AgCrTiS4 [P2/m], neutral Cr-on-Ti antisite, 28-atom cell, from the pure elements by WC (remark: doubtful: it includes the strain energy of another functional's geometry) → formation energy E_f 2.38 eV
Hf3S5Te [P31m, #157], neutral Te-on-S antisite (site 1 of 2), 27-atom cell, from the pure elements by HSE06+D3(BJ) (remark: doubtful: it includes the strain energy of another functional's geometry) → formation energy E_f 1.33 eV
BaPt4Al6 [P-6m2], neutral Pt vacancy (8-fold site), 33-atom cell, from the pure elements by SOGGA (remark: doubtful: it includes the strain energy of another functional's geometry) → formation energy E_f 2.89 eV
IrNi2Sc4 [R-3m, #166], neutral vacancy on the Sc sublattice (7-fold site), 28-atom cell, from the pure elements by DFT (PBEsol) → formation energy E_f 3.09 eV
BaCaBiBr [R-3m], neutral Bi vacancy, 32-atom cell, from the pure elements by r2SCAN+D4 → formation energy E_f 4.12 eV
ordered Ba0.5Sr0.5Zn [P4/mmm, #123], neutral Sr-on-Ba antisite, 32-atom cell, from the pure elements by DFT (PBEsol) → formation energy E_f -0.01 eV
Ag4Ga3La2Zn [P-4m2, #115], neutral Zn-on-Ag antisite (site 2 of 3), 30-atom cell, from the pure elements by BEEF-vdW (remark: doubtful: it includes the strain energy of another functional's geometry) → formation energy E_f -0.38 eV
Cu4PdTa [F-43m, #216], neutral Pd-on-Ta antisite, 24-atom cell, from the pure elements by r2SCAN meta-GGA → formation energy E_f 0.28 eV
SnGe7 [C2/m], neutral Ge interstitial, 32-atom cell, Ge-rich by r2SCAN meta-GGA → formation energy E_f 3.61 eV
C2N2Nb3Ta5 [P3m1, #156], neutral vacancy on the Ta sublattice (site 3 of 5), 48-atom cell, from the pure elements by DFT (PBEsol) → formation energy E_f 3.16 eV
Ir3Rh [C2/m, #12], neutral vacancy on the Ir sublattice (site 2 of 3), 32-atom cell, Ir-rich by DFT (PBEsol) → formation energy E_f 1.96 eV
Ag5CuSn2 [Fmm2, #42], neutral vacancy on the Ag sublattice (site 2 of 5), 32-atom cell, from the pure elements by r2SCAN meta-GGA → formation energy E_f 0.39 eV
Nb8CN3 [P-3m1], neutral C vacancy, 48-atom cell, from the pure elements by optPBE-vdW (remark: doubtful: it includes the strain energy of another functional's geometry) → formation energy E_f 2.88 eV
BaGa2Pt2 [P4/nmm, #129], neutral vacancy on the Ga sublattice (5-fold site), 30-atom cell, from the pure elements by r2SCAN+SOC (remark: doubtful: it includes the strain energy of another functional's geometry) → formation energy E_f 1.71 eV
HfSbTi [P4/nmm, #129], neutral vacancy on the Ti sublattice, 24-atom cell, from the pure elements by DFT (PBEsol) → formation energy E_f 1.52 eV
CY5 [R-3m, #166], neutral vacancy on the C sublattice, 24-atom cell, Y-rich by DFT-LDA (remark: doubtful: it includes the strain energy of another functional's geometry) → formation energy E_f 0.66 eV
PtSe [P4_2/m, #84], neutral vacancy on the Pt sublattice (site 1 of 3), 32-atom cell, Pt-rich by HSE06 hybrid DFT (remark: doubtful: it includes the strain energy of another functional's geometry) → formation energy E_f 2.85 eV
Ge3Si5Sn4 [Pm, #6], neutral vacancy on the Ge sublattice (site 2 of 3), 24-atom cell, from the pure elements by r2SCAN+SOC (remark: doubtful) → formation energy E_f 1.97 eV
Sc4SiZn3 [R-3m, #166], neutral Si-on-Zn antisite (next to 8 Sc and 6 Zn), 32-atom cell, from the pure elements by DFT (PBEsol) → formation energy E_f -0.70 eV
Ca2GeSe4Sn [P2/m, #10], neutral vacancy on the Se sublattice (next to 3 Ca, 1 Ge and 2 Sn), 32-atom cell, from the pure elements by optB88-vdW → formation energy E_f 3.04 eV
Br4PdTl2 [P4/mmm, #123], neutral Br-on-Pd antisite, 28-atom cell, from the pure elements by SG4 → formation energy E_f 1.47 eV
Cr3Se4 [P-1, #2], neutral vacancy on the Se sublattice (4-fold site), 28-atom cell, Cr-rich by AM05 (remark: doubtful: it includes the strain energy of another functional's geometry) → formation energy E_f 1.85 eV
Sc3IrGa5 [P31m], neutral Ga vacancy (12-fold site), 27-atom cell, from the pure elements by HSE06 hybrid DFT (remark: doubtful: it includes the strain energy of another functional's geometry) → formation energy E_f 2.81 eV
Li3TaO4 [I-43m], neutral O vacancy (next to 5 Li and 1 Ta), 32-atom cell, from the pure elements by r2SCAN meta-GGA → formation energy E_f 7.18 eV
NiPd3Se4 [P4_2/m, #84], neutral vacancy on the Ni sublattice, 32-atom cell, from the pure elements by DFT (PBEsol) → formation energy E_f 1.48 eV
Ga2PdY [Cmcm, #63], neutral vacancy on the Pd sublattice, 32-atom cell, from the pure elements by r2SCAN meta-GGA → formation energy E_f 2.53 eV
Ba3Ga2In3 [P6_3/mmc, #194], neutral vacancy on the Ba sublattice (18-fold site), 32-atom cell, from the pure elements by DFT (PBEsol) → formation energy E_f 1.98 eV
Ge2SiTi6 [P31m, #157], neutral vacancy on the Si sublattice, 54-atom cell, from the pure elements by MS-B86bl (remark: doubtful: it includes the strain energy of another functional's geometry) → formation energy E_f 2.71 eV
Al7As6P [R3m, #160], neutral vacancy on the As sublattice (site 4 of 6), 42-atom cell, from the pure elements by SevenNet-l3i5 (machine-learned potential) → formation energy E_f 3.62 eV
K2O6TaZr [Fm-3m, #225], neutral vacancy on the K sublattice, 30-atom cell, from the pure elements by PET-MAD-S 1.6 (machine-learned potential) → formation energy E_f 5.34 eV
AuCaLaSn [F-43m, #216], neutral Ca-on-Sn antisite, 32-atom cell, from the pure elements by r2SCAN+SOC (remark: doubtful) → formation energy E_f 1.46 eV
GaIn2SeTe2 [I4mm, #107], neutral Se-on-Te antisite (next to 1 Ga and 5 In), 30-atom cell, from the pure elements by r2SCAN meta-GGA → formation energy E_f -0.37 eV